| Compound | Space group | Case | Theory | Remark | Result |
|---|---|---|---|---|---|
| YCr0.5Mn0.5O3 | Pnma | random substitutional alloy | r2SCAN+U | - | mean magnitude of ms(Cr) inside atomic spheres 2.41 μB; mean magnitude of ms(Mn) inside atomic spheres 3.35 μB |
| c-boron nitride | - | H interstitial (H_i) | r2SCAN with HSE06 band edges | - | emission FWHM at 300 K for hole capture in charge state -1 0.93 eV |
| beta-gallia | C2/m | substitutional Sn on the Ga site complexed with the O self-interstitial (Sn_Ga–O_i) | hybrid DFT (HSE06) | - | spin magnetic moment in the +2 charge state 1 μB; spin magnetic moment in the -1 charge state 0 μB |
| Na4P4O8N4H4·2H2O | C2/c | (100) surface, ending in half a plane of Na2H2 over O, from the bulk band edges | DFT (r2SCAN) | - | IP 5.93 eV |
| zinc-blende InP | F-43m | O on P's site next to Se on P's site | hybrid DFT (HSE06) | the host may rearrange around O_P–Se_P(0) | Eb (positive means attraction) for (O_P-Se_P)[0] formed from O_P[0] + Se_P[+1] + e⁻ 0.54 eV |
| BiTeSe | C2/m | (001) surface, ending in BiTe over Se, from the bulk band edges | hybrid DFT (HSE06) | - | electron affinity χ 4.13 eV |
| BaLa2Ta2N6 | I4/mmm | (001)-oriented surface, outermost layer half a layer of Ba, subsurface 2 N | DFT (r2SCAN) | - | surface energy γ 0.90 J/m^2 |
| CdZn3Se4 | Amm2 | Se self-interstitial (Se_i), defect formation energy minimized over growth conditions | r2SCAN+rVV10 with HSE06 band edges | - | energy of defect formation with the Fermi level at the gap centre 1.68 eV |
| silicon(IV) selenide | P2_1/c | substitutional P on the Si site (P_Si), Wyck. 4e, frac. coords [0.34, 0.15, 0.72] | r2SCAN+rVV10 with HSE06 band edges | - | 300 K emission peak width (FWHM) for capture of a CBM electron by the +1 charge state 0.46 eV |
| β-C2S | - | Si vacancy (V_Si), defect formation energy minimized over growth conditions | r2SCAN with HSE06 band edges | further charges may be stable | energy of defect formation with the Fermi level at the gap centre 2.31 eV |
| post-perovskite calcium iridate | - | (011)-oriented surface, outermost layer 2 O, subsurface O | DFT (r2SCAN) | - | work function 4.92 eV |
| C | Fd-3m | Ge on C's site next to N on C's site | DFT (r2SCAN) | - | lowest energy found relative to the nearest-neighbour configuration for defects 2.52 Å apart in charge state +1 1.19 eV; lowest energy found relative to the nearest-neighbour configuration for defects 2.95 Å apart in charge state +1 1.18 eV; lowest energy found relative to the nearest-neighbour configuration for defects 3.56 Å apart in charge state +1 1.18 eV |
| CaRhBN | P4/nmm | (101) surface, ending in Ca over Rh | DFT (r2SCAN) | - | change in distance of the outermost Ca atoms from the slab midplane on relaxation -0.35 Å |
| Ruddlesden-Popper SrLa2Al2O7 | I4/mmm | substitutional Si on the Al site (Si_Al), defect formation energy minimized over growth conditions | r2SCAN with HSE06 band edges | further charges may be stable | defect formation energy ΔHD,q (q = +1, EF = EV) -2.06 eV; defect formation energy ΔHD,q (q = 0, EF = EV) 2.29 eV |
| Ba3Ir | Cmmm | - | r2SCAN+rVV10 | - | formation energy -0.12 eV/atom |
| ZrPtGa | P-62m | neutral Zr vacancy (V_Zr), Zr-rich conditions | DFT (r2SCAN) | Another defect let the crystal relax to a form that is 8 meV per atom lower, so the crystal may be unstable, though in a metal so small a gain may come from the sampling of k-points | formation energy before geometry optimization 3.75 eV; change in total magnetic moment 0.0 μB |
| Cr2C | Pbcn | (023) surface, ending in Cr2C over Cr2C | DFT (r2SCAN) | - | work function 3.99 eV |
| sodium trifluorocuprate | P2_1/c | (010)-oriented surface, outermost layer F, subsurface F and Na | DFT (r2SCAN) | - | on-site magnetic moment μ of the outermost Cu atoms 0.73 μB |
| MgZnSe2 | Pmc2_1 | (110)-oriented surface, outermost layer MgZnSe2, subsurface MgZnSe2 | r2SCAN+rVV10 | - | change in distance of the outermost Se atoms from the slab midplane on relaxation 0.17 Å; change in distance of the outermost Zn atoms from the slab midplane on relaxation -0.62 Å; change in distance of the outermost Mg atoms from the slab midplane on relaxation -0.45 Å |
| double perovskite Ca2ScSbO6 | - | substitutional Si on the Sb site (Si_Sb), defect formation energy minimized over growth conditions | r2SCAN with HSE06 band edges | further charges may be stable | energy of defect formation with the Fermi level at the gap centre 1.49 eV |
| Ag2GaBSe4 | I-4 | B vacancy (V_B) | r2SCAN with HSE06 band edges | further charges may be stable | number of unpaired electrons per defect of charge +1 0.00; number of unpaired electrons per defect of charge 0 3; number of unpaired electrons per defect of charge -2 1; number of unpaired electrons per defect of charge -3 0.00 |
| Ba4Sn3O10 | I4/mmm | Ba self-interstitial (Ba_i) | hybrid DFT (HSE06) | further charges may be stable | (+2/+1) CTL above the VBM 3.06 eV; (+2/+1) CTL below the CBM 0.06 eV; (+1/0) CTL above the VBM 3.11 eV; (+1/0) CTL below the CBM 0.01 eV |
| Mo2SbS2 | P21/m | neutral S vacancy, site 2e at 0.74 0.25 0.01, S-rich | DFT (r2SCAN) | - | formation energy before geometry optimization 3.43 eV; change in total magnetic moment 0.0 μB |
| CaPtIn | Pnma | (210)-oriented surface, outermost layer Pt, subsurface Ca | DFT (r2SCAN) | - | surface energy γ 0.85 J/m^2 |